Compound	Space group	Functional	Remark	As-site bond distance averaged over the first neighbor shell [Å]
As4S3Te3	C2/m	PBE+D3(BJ)	doubtful: the result may have an error that comes from the set-up or the analysis	2.669
GaAlNAs	R3m	DFT (PBE)	doubtful	2.004
Al3B5As8	Pm	PBE+D3(BJ)	-	2.061
AsInP2	Cm	DFT (PBEsol)	-	2.457